Simulation summary

We ran HSE06 hybrid DFT on EuAg2SiSe4 (I222, No. 23) and found that its calculated direct band gap is 0.87 eV.
When NdMo2SbO9 (C2/c) is calculated with r2SCAN meta-GGA (remark: 4f levels left out), the calculated direct band gap is 3.55 eV, the calculated band gap including spin-orbit coupling is 3.49 eV and the calculated direct gap Eg,dir with spin-orbit coupling included is 3.54 eV.
We ran HSE06 hybrid DFT on C12H8O2S (P21) and found that its calculated direct band gap is 4.03 eV and its calculated band gap including spin-orbit coupling is 4.03 eV.
We ran HSE06 hybrid DFT on scandium metaphosphate (Cc, No. 9) and found that its calculated direct band gap is 7.39 eV and its calculated band gap including spin-orbit coupling is 7.39 eV.